compound; space group; system; theory; remark; formation energy per atom [eV per atom]
ScInGaNiO6; R3; -; r²SCAN; -; -2.1
AgPbOBr; P4/nmm, #129; -; rVV10; -; -0.8
c-zirconium(IV) nitride; -; -; SCAN; -; -1.8
Rb2NaNbO4; I-42m, #121; -; SevenNet-0+D3(BJ) (machine-learned potential); -; -2.1
FeCo3Al4; P4/mmm, #123; -; OFR2; doubtful: it includes the strain energy of another functional's geometry; -0.5
NbPtS4; P2/m, #10; -; MS-B86bl; doubtful: it includes the strain energy of another functional's geometry; -0.4
Ti2TaNbNi2Al10; I4/mmm, #139; -; r²SCAN; -; -0.3
InHfZr4N4; Cm; -; LDA; doubtful: it includes the strain energy of another functional's geometry; -1.3
BaInO3; Pm-3m, #221; -; MACE-MPA-0 (machine-learned potential); -; -1.9
Zr2PdAuGa2; P3m1, #156; P3m1 order with 25% unlike pairs; HSE; doubtful: it includes the strain energy of another functional's geometry; -0.8
PtPd4Zn5; P4/mmm, #123; -; LDA; doubtful: it includes the strain energy of another functional's geometry; -0.5
Hf3Zr2C4N; R3m, #160; -; MACE-MPA-0 (machine-learned potential); -; -1.2
Hf4CrC2N3; I4mm, #107; -; HSE; "not the ground state; doubtful"; -1.2
Au2AlBSe4; I-4, #82; -; HSE; -; -0.3
LaPt2Ga2; P4/nmm; -; PET-OMAD-S (machine-learned potential); -; -1.0
Cd6S2Se3Te; Pm, #6; -; r²SCAN; -; -0.7
Ti2FeIr2CoAl2; P-4m2, #115; -; AM05; doubtful: it includes the strain energy of another functional's geometry; -0.8
MoPt5Cu4; P4/mmm; -; r²SCAN; -; -0.2
Y3CuAg2Ga3; P-62m, #189; -; GGA-PBEsol; -; -0.5
MgSc2Pb2; P4/mbm, #127; -; SevenNet-l3i5 (machine-learned potential); -; -0.3
Tl4WO5; I4, #79; -; HSE; -; -1.2
Ca3SnGe5P6; Cm, #8; -; PET-OMat-S (machine-learned potential); -; -0.5
NaHgN3O6; R3; -; GGA-PBEsol; -; -0.5
Rb2AgBr7; I4/mmm; -; LAK; -; -1.1